Within rev-vdW-DF2//r2SCAN+rVV10, the reaction [C6H5N]H* + MoOF4 → [C6H5N]MoOF3* + HF at a full inhibitor layer of aniline (bound by aniline → C6H6N* + ½ H2; 2.6 per nm²) on clean Mo(110) surface (in-plane cell area 1.54 nm²) (remark: not checked against measurements) is found to have a ΔE‡ relative to the separated reactants of 0.46 eV, a reaction energy from the separated reactants to the adsorbed products of -0.80 eV and a reaction energy from the separated reactants to the separated products of -0.17 eV.

ZnO:Se (P6₃mc) with [Se] = 5.9×10²⁰ cm⁻³ (1.39% of O sites) (neutral dopants on a regular lattice, r2SCAN cell of the dopant-free crystal, SOC off) was studied in r²SCAN (remark: not checked against measurements), where its doping-induced valence band edge shift (aligned at the host cores) equals 0.038 eV, its valence-band-edge spectral weight after doping equals 93 %, its selenium character of the valence band edge equals 8.8 %, its doping-induced conduction band edge shift (aligned at the host cores) equals 0.048 eV, its conduction-band-edge spectral weight after doping equals 98 % and its projection of the CBM state onto Se equals 0.7 %.

SiBrCH3* → CH3* + SiBr* on the Si-terminated C49-TiSi2(021) surface (a < c < b) was studied in optB88-vdW//rev-vdW-DF2 (remark: the same calculation in rev-vdW-DF2 missed its lab check), where its activation energy (Ea) relative to the adsorbed reactant state equals 1.37 eV.

LiC6 in P6/mmm, hexagonal ((10-11) single crystal, transport along [-12-10], fully diffuse surface scattering (p = 0)) was studied in r2SCAN + a Boltzmann size-effect model (remark: not checked against measurements; its bulk resistivity comes from a calculation that missed its lab check), where its resistivity at 295 K for a film thickness of 5 nm equals 8.98 micro-ohm cm, its resistivity at 295 K for a film thickness of 10 nm equals 5.91 micro-ohm cm and its resistivity at 295 K for a film thickness of 20 nm equals 4.18 micro-ohm cm.

Within RPBE//r2SCAN+rVV10, the reaction O-H* + SiCl4 → O-SiCl3* + HCl (first ligand exchange) on OH/H-terminated Si(100)-(2×1) (one of each per dimer, all OH on the same side of the dimer row) (A_cell = 1.18 nm²) (remark: r2SCAN+rVV10 missed its lab check on barriers) is found to have an activation energy Ea measured from the adsorbed state of 1.08 eV, a saddle-point energy relative to the reactant asymptote of 1.32 eV, a back-reaction barrier from the surface-bound products of 0.89 eV and an effective activation barrier E_eff (maximum height of any state above any preceding state, desorption included) of 1.32 eV.

the aqueous cleavage of the Si-N bond of Si(OPO(OH)2)(OH)2-NHSiH3 (a cluster model of nitride in phosphoric acid) by HF2⁻ (1 M etchant, 3 more waters treated explicitly, associative channel, distinct from the lowest-lying path found) was studied in ωB97M-V/C-PCM//B3LYP-D4 (remark: this method missed its lab check; ωB97M-V's Si-N barriers are far below those from measured etch rates), where its ΔG‡ at 25 °C (maximum rise in G from the reactants or any prior minimum) equals 34.5 kJ mol⁻¹.

An O vacancy holding one H (charge 0; as H on metal; the missing O was bonded to 1 In, 1 Ga and 2 Zn; nearest metals Zn at 1.7 Å, Zn at 1.9 Å, Ga at 2.2 Å, In at 2.4 Å and Ga at 3.5 Å) in amorphous oxide with a metal composition of In:Ga:Zn = 1:4:1 was studied in HSE06 (remark: not checked against measurements; a learned potential made the glass), where its energy relative to the average of the two neighboring charge states (positive if this form is never stable) equals 1.22 eV.

Within LDA, the SWSe/SeWS bilayer of Janus WSSe in the AbA BcB configuration (stacking listed bottom to top, anions in uppercase, under an out-of-plane electric field D/ε0, positive pointing up, fixed atomic positions, step = top minus bottom vacuum potential, excluding the drop of the applied field itself) (remark: not checked against measurements) is found to have an electrostatic potential jump at a displacement field of 2 V/nm of 2104.0 mV.

The reaction IrCl2(CO)2* + CO(g) → IrCl2(CO)3* at the added Ir atom (originally bonded to 3 Ir) on (111) surface of iridium with one adatom (1.59 nm² slab cell) was studied in r2SCAN+rVV10 (remark: not checked against measurements; a state may be metastable), where its energy of reaction for ligand uptake equals -1.44 eV.

Ru at a substitutional site in hafnium (Hf) in P6_3/mmc, hexagonal was studied in RPBE on r2SCAN geometries (remark: not checked against measurements), where its dissolution energy of Ru, referenced to bulk Ru equals 0.08 eV.

Mn solute atom in the Σ9 (221)/[1-10] symmetric tilt GB of face-centred cubic Cu (segregation site: most open Cu, boundary area per solute atom = 0.77 nm²) was studied in r²SCAN (remark: this method missed its lab check), where its segregation energy relative to a substitutional site in bulk Cu (negative = favorable segregation) equals -0.11 eV.

Within r2SCAN+rVV10//rev-vdW-DF2, the reaction Mo((CH3)3CN)* → Mo(CH3C(CH2)(CH3)N)* + H* on Si-terminated Mo5Si3(110) (remark: this method puts whole depositions too far uphill) is found to have a ΔE of reaction with adsorbates at infinite separation of 0.09 eV.